{"formula": "(101) surface of α-cristobalite SiO2 with a single-silanol density of 4.9 nm⁻²", "case": "O atom (in C3H7AlO; bonded to C and Al; accepting an H bond from O) of the adsorbed product of the step O-AlMe(OiPr)* + H → O-Al(OiPr)* + CH4 (earlier: AlMe2(OiPr) monomer binds at O-H and loses Me as CH4), adsorption density 0.61 nm⁻²", "xc": "r²SCAN ΔSCF on r²SCAN+rVV10 geometries", "remark": "its lab check passed, but had no case like this; the product may have lower forms", "BE(O 1s) relative to E_vac of the surface prior to adsorption (single-line experimental calibration) [eV]": 536.76, "O 1s CLS relative to the substrate component [eV]": -1.21, "O 1s BE shift from the substrate line (initial-state part only) [eV]": -0.83, "relaxation contribution to the O 1s chemical shift with respect to the substrate peak [eV]": -0.38}